DFT results

r2SCAN+rVV10 predicts that 1T-tantalum(IV) selenide has a computed band gap Eg of 0.0 eV. In the lab, TaSe2 (2H, P63/mmc) shows a band gap of 0 eV (a metal, no gap). N12-SX gives orthorhombic C₂Cl₃N (Cmc2₁, No. 36) (under 3 GPa) a computed band gap Eg of 5.7 eV. DFT (PBEsol) gives tetragonal Mo₅VTa₂ (I4/mmm, No. 139) a computed band gap Eg of 0.0 eV. r2SCAN+D3(BJ)-ATM predicts that monoclinic C₆H₄Br₂O₂Se (Pc, No. 7) has a computed band gap Eg of 3.1 eV. hybrid DFT (HSE06) predicts that Ba2SrFe3O9 (P-3m1) (+2.25% shear strain between [11-20] and [1-100]) has a computed band gap Eg of 0.0 eV. AM05 predicts that rhombohedral AuSbO₂ (R3̄m, No. 166) (-1% (0001) biaxial strain) has a computed band gap Eg of 0.0 eV. PBEsol+DMFT predicts that ZrNiGe (Pnma) (+2% uniaxial strain along [010], other dimensions held) has a computed band gap Eg of 0.0 eV. rVV10 gives monoclinic C₁₄H₂₄N₂NiO₁₅P₄ (C2/c, No. 15) ((001) plane strained biaxially by +2%, remaining dimensions unchanged) a computed band gap Eg of 2.2 eV. M06-SX predicts that chalcopyrite AISe has a computed band gap Eg of 1.2 eV. In the lab, it shows a band gap of 1.18 eV. DD-RSH-CAM gives monoclinic C₂H₈MgN₂O₄Te₂ (P2₁/c, No. 14) (under 8 GPa) a computed band gap Eg of 3.9 eV. hybrid DFT (HSE06) predicts that triclinic Pt₂Ta₃ZrGe₄ (P1, No. 1) (P1 ordering, 50% unlike pairs) has a computed band gap Eg of 0.0 eV. evGW0@r2SCAN predicts that tetragonal W₂PbSrO₈ (I4̄, No. 82) has a computed band gap Eg of 6.0 eV. DFT (PBEsol) predicts that Ir12Co2Ni (I4/m) has a computed band gap Eg of 0.0 eV. HISS gives triclinic C₄H₈N₂O₂Se (P1̄, No. 2) (under 4.5 GPa) a computed band gap Eg of 3.3 eV. SCAN predicts that trigonal GaIn₅P₃Sb₃ (P3m1, No. 156) has a computed band gap Eg of 0.0 eV. HISS gives hexagonal Bi₂NiNb₆ (P6̄2m, No. 189) (keeping the Mn₆NiBi₂ lattice) a computed band gap Eg of 0.0 eV.